hybrid DFT (HSE06) run on Ga₂BeO₄ (space group Pnma, No. 62), carriers: electrons finished: smallest HSE06 direct gap between the first and second conduction bands near the band edge = 2.03 eV, min[E_CB2(k) − E_CB1(k)] for k near the CBM (HSE06, up to 5 eV) = 2.03 eV